r2SCAN+SOC predicts that Mg3Y3Au2Cu (10-10) (P-62m) (19.6 Å film) (remark: doubtful: it includes the strain energy of another functional's geometry) has a surface energy of 1.34 J/m². HISS gives NbW (111) (Fd-3m) (14.8 Å film) (remark: doubtful: it includes the strain energy of another functional's geometry) a surface energy of 3.41 J/m². HSE06 predicts that a neutral Sc antisite on the Ru site in Sc4RuRh2Sn (R-3m) (32-atom cell, from the pure elements) (remark: doubtful: it includes the strain energy of another functional's geometry) has a formation energy of 2.66 eV. In experiments on GaAs0.5Sb0.5 (alloy, F-43m), the band gap is 0.81 eV. r²SCAN predicts that Ga2AsSb (P1) has a calculated widest gap near the Fermi level of 0.411 eV and a calculated gap between filled and empty levels of 0.411 eV. HSE06 predicts that SnGe2Si2 (110) (C2/m) (8.0 Å film, hydrogen-capped) has a distance between the film's outermost nuclei other than H of 8.012 Å and a shortest distance between two atoms other than H of 2.353 Å. r²SCAN gives RuFe2Al3 (P4/mmm) a magnetic moment of 0.52 μB per atom. HSE06 predicts that SrLaCo (Cmcm) (remark: doubtful: it includes the strain energy of another functional's geometry) has a formation energy of 0.26 eV per atom. PBEsol predicts that SrPdSb (11-20) (P-6m2) (11.3 Å film) has a surface energy of 0.98 J/m². vdW-DF-cx predicts that ZnGaAlO4 (Imma) has a formation energy of -2.35 eV per atom. r²SCAN gives the (101) surface of La4PdZn (P4/mcc) (9.3 Å film) a work function of 2.83 eV. HISS+SOC predicts that Cs4ZnAs2 (R-3m) has an electron effective mass of 0.28 electron masses. r2SCAN+D3(BJ) gives a neutral Te antisite on the Hf site in HfTiSe3Te (P21/m) (24-atom cell) a mean outward shift of the defect site's first shell of neighbours of 0.081 Å and a largest shift of a host atom of 0.142 Å. HSE12 predicts that Ti2MoGe2 (P4/mbm) has a calculated band gap of 0.00 eV. PET-OMat-S (machine-learned potential) gives Ce2Pd4PtGa3 (P-4m2) a volume of 19.2 Å³ per atom. r2SCAN+SOC gives a Si atom occupying a Ge lattice site (site 3 of 3) in ZrCo6Ge6 (Immm) (1 in 12) a density of states within about 0.4 eV of the Fermi level of 0.594 states/eV per atom. HSE06 gives Sr10TeSSe8 (Cmmm) a density of 4.439 g/cm³, a mean distance to the nearest neighbour of 3.112 Å, a lattice constant a of 6.300 Å, a lattice constant b of 31.43 Å, a lattice constant c of 6.300 Å and a mean distance from S to its 6 nearest neighbours of 3.119 Å.